First-principles data

At the optPBE-vdW level, AuNaSe₂ (space group C2/m) shows a N(E) within ~0.2 eV of EF of 0.141 states/eV per atom.
According to DFT-r2SCAN, SrCa3Co2Ag2N2 (space group Fmmm) (remark: doubtful) has a N(E) within ~0.2 eV of EF of 0.469 states/eV per atom.
At the DFT-r2SCAN level, CaLaGaGe (space group Amm2) shows a N(E) within ~0.2 eV of EF of 0.401 states/eV per atom, a Fermi velocity averaged over the Fermi surface of 3.442 10⁵ m/s, an isotropic shear modulus μ (Hill approximation) of 35.97 GPa, a Young's modulus (Voigt–Reuss–Hill average) of 88.62 GPa, a Poisson's ratio (Hill) of 0.232 and a longitudinal sound velocity vl (polycrystalline) of 4.523 km/s.
At the DFT-r2SCAN level, AgCo₆Ni (space group P4/mmm) (under 3 GPa pressure) shows a N(E) within ~0.2 eV of EF of 0.719 states/eV per atom, a spin polarization near EF of -65.95 % and a largest single-site spin moment (m_max) of 2.021 μB.
According to DFT-PBEsol, Ti₂W₃Ta₃ (space group Immm) (under 12 GPa pressure) has a N(E) within ~0.2 eV of EF of 1.030 states/eV per atom.
According to DFT-PBEsol, FeHfBC (space group P4/nmm) ((001) biaxial strain, ε = +4.5%) (remark: not the ground state) has a N(E) within ~0.2 eV of EF of 0.426 states/eV per atom, a spin polarization near EF of -60.97 %, a largest single-site spin moment (m_max) of 1.343 μB, a MAE per atom (> 0 for easy axis) of 0.063 meV per atom, a MAE per unit volume (positive for easy-axis anisotropy) of 0.918 MJ/m³ and an orbital magnetic moment of the most magnetic element of 0.049 μB.
At the HSE03 level, RhCo₅Mo₂ (space group Amm2) (under biaxial strain of +3% in the (010) plane, other dimensions fixed) shows a N(E) within ~0.2 eV of EF of 0.532 states/eV per atom, a spin polarization near EF of 11.82 % and a largest single-site spin moment (m_max) of 1.916 μB.
According to WC, PdPt₂CoSc₄ (space group R3̄m) has a N(E) within ~0.2 eV of EF of 0.617 states/eV per atom.